Computed values

Within r2SCAN, Rh₄Zr₃Ca (R3̄m) is found to have an interband ε2 at 0.5 eV of 59, an interband ε2 at 0.75 eV of 34, an interband ε2 at 1 eV of 27, an interband ε2 at 1.25 eV of 22, an interband ε2 at 1.5 eV of 18 and an interband ε2 at 2 eV of 14.